Calculated properties

Compound; Symmetry; System; Functional; Remark; Ionization potential [eV]
ordered ScSbSe₂Te₀.₅S₀.₅; -; 2D form; LDA; doubtful; 4.89
trigonal BeGeAs₂(112̄0) surface; #156; d_slab = 3.8 Å; PBEsol; -; 5.60
tetragonal ordered CsBr₀.₅I₀.₅(110) surface; #123; d_slab = 6.2 Å; HSE06@PBE; -; 5.88
OsSe₂; -; (001) thin film, ~9 Å thick, outermost Se replaced by Te; PBE; -; 4.45
Mg₂SrCO; -; (112̄0) thin film, thickness ≈ 8 Å, indices referred to the ordered cell, Ca substituted for the outermost Sr; HSE06; doubtful: the step to a band edge, which was taken from another method's bands, may not hold here; 3.23
PbCdSSe; R3m; (11-20) surface, 8.0 Å film; PBE; -; 4.93
rhombohedral ordered Mg₀.₅Hg₀.₅S(112̄0) surface; #160; d_slab = 6.2 Å; revPBE; -; 5.81
SiHfO4; P4/nbm; (100) surface, 5.0 Å film; revPBE; -; 7.25